Q: What does DFT-PBEsol give for HfMoSi2C4 in P3m1, trigonal (remark: without LO-TO splitting)?
A: The highest optical phonon frequency at Γ is 796 cm^-1.

Q: What does DFT-PBEsol give for Ag2Zn2AlGaS6 in P1, triclinic (remark: without LO-TO splitting)?
A: The highest optical phonon frequency at Γ is 466 cm^-1.

Task: estimate the LDA+SOC result for the cesium silver gold telluride Cs2AgAuTe2 in P-6m2, hexagonal (remark: without LO-TO splitting).
Answer: highest optical phonon frequency at Γ 157 cm^-1

Task: estimate the PET-MAD-S 1.6+D3(BJ) (machine-learned potential) result for BiSb3As4S4 in Cm, monoclinic (remark: without LO-TO splitting).
Answer: highest optical phonon frequency at Γ 240 cm^-1

Q: What does EAM (force field) give for MgAu8 intermetallic in I4/mmm, tetragonal (remark: without LO-TO splitting)?
A: The highest optical phonon frequency at Γ is 289 cm^-1.

Q: What does SevenNet-l3i5 (machine-learned potential) give for AgNi intermetallic in P4/mmm, tetragonal (remark: without LO-TO splitting)?
A: The highest optical phonon frequency at Γ is 240 cm^-1.

Q: What does PET-OMat-S (machine-learned potential) give for Co2VSi2 in I4/mmm (remark: without LO-TO splitting)?
A: The highest optical phonon frequency at Γ is 556 cm^-1.

Task: estimate the PET-OMat-S (machine-learned potential) result for Fe2PtPdNi2 intermetallic in P4/mmm, tetragonal (remark: without LO-TO splitting).
Answer: highest optical phonon frequency at Γ 255 cm^-1

Task: estimate the DFT-PBEsol result for the lead calcium tin oxide PbCaSn2O6 in P4/mmm, tetragonal (remark: without LO-TO splitting).
Answer: highest optical phonon frequency at Γ 800 cm^-1

Q: What does DFT-HSE06 give for CoNi2Ga intermetallic in P4/mmm, tetragonal (-1% biaxial strain in the (001) plane) (remark: without LO-TO splitting)?
A: The highest optical phonon frequency at Γ is 274 cm^-1.

Task: estimate the DFT-PBEsol result for Cs2La2SSe3 in P3m1, trigonal (remark: without LO-TO splitting).
Answer: highest optical phonon frequency at Γ 227 cm^-1

Q: What does PET-OMat-S (machine-learned potential) give for Ir3Co2 in I4/mmm (remark: without LO-TO splitting)?
A: The highest optical phonon frequency at Γ is 245 cm^-1.